First-principles data

At the DFT (PBEsol) level, Ge3Si7 (Imm2) (+0.8% biaxial strain in the (001) plane) (remark: doubtful: the gap is so narrow that the bands may be inverted) shows an orientationally averaged effective hole mass (harmonic average) of 0.185 mₑ.

According to TPSS, Ca2ZrPbO6 (P4/mmm) (remark: doubtful) has an orientationally averaged effective hole mass (harmonic average) of 0.689 mₑ.

According to DFT (PBEsol), Cs2NaAuCl6 (I4/mmm) (+2.4% biaxial strain in the (110) plane, other dimensions held) has an orientationally averaged effective hole mass (harmonic average) of 2.502 mₑ.

According to DFT (PBEsol), MgZn3O4 (P3m1) (+2% uniaxial strain along [0001]) (remark: doubtful: the differences between the cells may be largely numerical noise or rounding) has an orientationally averaged effective hole mass (harmonic average) of 0.614 mₑ.

According to DFT (PBE), zinc metastannate (R3c) (+1.5% uniaxial strain along [0001], other dimensions held) (remark: doubtful) has an orientationally averaged effective hole mass (harmonic average) of 2.195 mₑ.

According to DFT (PBEsol), In2GaAlP4 (I-4) (-1% biaxial strain in the (100) plane) has an orientationally averaged effective hole mass (harmonic average) of 0.228 mₑ, an E_strained − E_unstrained of 1.618 meV per atom and an avg. in-plane stress (+ = tension) of -1.127 GPa.

According to DFT (PBE), Ba2PbZr3O9 (P4/mmm) (at 5 GPa) (remark: doubtful) has an orientationally averaged effective hole mass (harmonic average) of 1.644 mₑ.

According to DFT (PBE), C5Si (P3m1) (+0.75% biaxial strain in the (0001) plane) has an orientationally averaged effective hole mass (harmonic average) of 0.527 mₑ.

According to revPBE, Ge3Si3N8 (R-3m) has an orientationally averaged effective hole mass (harmonic average) of 0.651 mₑ.

According to DFT (PBEsol), KTlAl2F8 (Cmmm) has an orientationally averaged effective hole mass (harmonic average) of 1.455 mₑ.

According to DFT (PBEsol), LuSiGeNbO8 (I-4m2) has an orientationally averaged effective hole mass (harmonic average) of 3.984 mₑ.

At the DFT (PBEsol) level, ScAlN2 (P3m1) (at 15 GPa) shows an orientationally averaged effective hole mass (harmonic average) of 0.398 mₑ.

At the mBJ level, Na3SbSeS3 (R3m) (-2.25% biaxial strain in the (0001) plane, other dimensions held) shows an orientationally averaged effective hole mass (harmonic average) of 1.091 mₑ.

At the vdW-DF-cx level, Mg3Cd3Zn2S8 (C2/m) (at 3 GPa) shows an orientationally averaged effective hole mass (harmonic average) of 0.526 mₑ.

At the DFT (PBE) level, Ba2SrSi6N2O12 (P3) (at 3 GPa) shows an orientationally averaged effective hole mass (harmonic average) of 1.980 mₑ.

According to rSCAN, hexagonal lanthanum oxysulfide (+2.4% biaxial strain in the (10-10) plane) has an orientationally averaged effective hole mass (harmonic average) of 1.228 mₑ.

At the DFT (PBEsol) level, SnGeN2 (Ima2) (+1.2% shear strain between [001] and [100]) shows an orientationally averaged effective hole mass (harmonic average) of 0.582 mₑ, an E_strained − E_unstrained of 0.298 meV per atom and a τ of 0.587 GPa.

According to DFT (PBE), Mg5Hg2SeTe6 (Imm2) has an orientationally averaged effective hole mass (harmonic average) of 0.494 mₑ.

At the DFT (PBE) level, a nanosheet of W2SSe3 (+2% uniaxial strain in its plane, at right angles to a shortest lattice vector) shows an orientationally averaged effective hole mass (harmonic average) of 0.429 mₑ, an E_strained − E_unstrained of 4.377 meV per atom and a uniaxial stress (tension positive) of 2.262 N/m.

According to rVV10+U, BiPCr2O6 (R3) (remark: not the ground state) has an orientationally averaged effective hole mass (harmonic average) of 1.933 mₑ and a largest local magnetic moment (spin contribution) of 2.945 Bohr magnetons.

At the PBE+D3 level, SrBiSbO6 (P312) (at 5 GPa) (remark: doubtful) shows an orientationally averaged effective hole mass (harmonic average) of 3.414 mₑ.

According to rev-vdW-DF2, Na3BN2 (P21/c) (+1.6% biaxial strain in the (100) plane) has an orientationally averaged effective hole mass (harmonic average) of 3.683 mₑ.

At the DFT (PBEsol) level, Cs2Pb2Cl3Br3 (Pmmm) (+2.4% uniaxial strain along [010], other dimensions held) shows an orientationally averaged effective hole mass (harmonic average) of 0.163 mₑ, an E_strained − E_unstrained of 3.011 meV per atom and a uniaxial tensile stress (negative in compression) of 1.122 GPa.

According to DFT (PBE), Li2ZnSnSe4 (I-4) (+2% biaxial strain in the (001) plane, other dimensions held) has an orientationally averaged effective hole mass (harmonic average) of 0.441 mₑ, an E_strained − E_unstrained of 3.861 meV per atom and an avg. in-plane stress (+ = tension) of 1.247 GPa.